## Ba2F7Tl (No. 14)
G0W0 from r2SCAN results
minimum vertical gap from one-shot GW before the excitonic correction: 7.28 eV

## O8PdTc2 (No. 81)
derived from G0W0 from r2SCAN results
minimum vertical gap from one-shot GW before the excitonic correction: 3.00 eV

## BaF5Sb (No. 57), gap: G0W0
G0W0 from r2SCAN results
minimum vertical gap from one-shot GW before the excitonic correction: 8.21 eV

## molybdenum(VI) oxide (No. 38), gap: G0W0
G0W0 from r2SCAN results
minimum vertical gap from one-shot GW before the excitonic correction: 4.04 eV

## Na3TlF6 (R3), gap: G0W0
G0W0 from r2SCAN results
minimum vertical gap from one-shot GW before the excitonic correction: 7.53 eV

## AlBe2F14H4InNNa2Tl3 (No. 1), gap: G0W0
G0W0 from r2SCAN results
minimum vertical gap from one-shot GW before the excitonic correction: 6.98 eV

## BC2F15Se (No. 1), gap: G0W0
G0W0 from r2SCAN results
minimum vertical gap from one-shot GW before the excitonic correction: 9.98 eV

## Ba2FO4RbSi (No. 140), gap: G0W0
G0W0 from r2SCAN results
minimum vertical gap from one-shot GW before the excitonic correction: 7.43 eV